First-principles data

Crystal & Space group & Case & Theory & Remark & Result & expt. \\
\hline
CdMnNbO6Zn & P1 & treated as non-magnetic & DFT (r2SCAN) & - & energy difference ΔE with respect to the ferromagnetically initialised state 2219 meV per Mn atom & - \\
Li2SrNb2O7 & I4/mmm & - & hybrid DFT (HSE06) & - & calculated band-gap energy 3.0 eV & - \\
S4SeSr5 & C2/m & - & MACE-MPA-0 (machine-learned potential) & without LO-TO splitting & maximum zone-center phonon frequency (no LO-TO splitting) 221 cm-1 & - \\
Cu2Ir & Cmcm & - & DFT (PBEsol) & - & ρ 14.22 g/cc; mean distance to the closest neighbouring atom 2.551 Å; unit cell dimension a 2.551 Å; lattice parameter c 4.321 Å; mean distance d_avg of the 12 nearest atoms from the Cu site 2.600 Å & - \\
CoFePt & P6_3/mmc & pressurized to 3 GPa & EAM (force field) & - & cell volume per atom 12 Å³ per atom & - \\
Mo3Te8W & Imm2 & uniaxial strain ε = -1.6% along [100] & rev-vdW-DF2 & - & cell volume per atom 25 Å³ per atom & - \\
AlGaNSb & P2/m & - & PET-OMAD-S (machine-learned potential) & - & minimum optical phonon frequency ω_min at the Γ point (imaginary modes negative) 22.81 cm-1 & - \\
tetragonal stannous oxide & - & +3.6% shear deformation between [001] and [110] & HISS & - & calculated band-gap energy 0.5 eV & unstrained SnO (P4/nmm): band gap 0.7 eV \\